Calculated properties

CCHCCHCHCC* on Ru(0001) was studied in RPBE//rev-vdW-DF2 (remark: the same calculation in rev-vdW-DF2 missed its lab check), where its formation energy (against CH4(g) and H2(g)) equals 9.55 eV.
CHOH* on Rh(111) was studied in RPBE//rev-vdW-DF2 (remark: the same calculation in rev-vdW-DF2 missed its lab check), where its formation energy (against CH4(g), H2O(g) and H2(g)) equals 1.91 eV.
C2 on Si-terminated CoSi<sub>2</sub>(111) with 16.1 preadsorbed Si atoms per nm² (slab cell with a surface area of 1.12 nm²) was studied in optB88-vdW//rev-vdW-DF2 (remark: the same calculation in rev-vdW-DF2 missed its lab check on clean surfaces), where its formation energy (against CH4(g) and H2(g)) equals 5.02 eV and its change in adsorption energy from the clean surface (positive if weaker) equals 0.97 eV.
Within DD-PBE0, interstitial O in amorphous InGaZnO4 (at a site where it rests at charge 0 as a peroxide ion, with O bonded to In at 2.12 Å, In at 2.16 Å, and O bonded to In at 2.11 Å, Fermi level at the conduction band minimum, against ½O2) (remark: a learned potential made the glass; not checked against measurements, and a related check on crystals missed; one site in one model) is found to have a formation energy (charge 0) of 0.91 eV and a formation energy (charge -2) of -2.06 eV.
CH<sub>3</sub>CH* on Mo(110) was studied in rev-vdW-DF2 (remark: this method missed its lab check), where its formation energy (against CH4(g) and H2(g)) equals 0.76 eV.
Within r2SCAN+rVV10//rev-vdW-DF2, Al(CH<sub>3</sub>)<sub>3</sub>Br(ads) on Al<sub>3</sub>Ta(110) with Al termination (remark: the same calculation in rev-vdW-DF2 missed its lab check) is found to have a formation energy (against Al(s), HBr(g), CH4(g) and H2(g)) of -0.37 eV.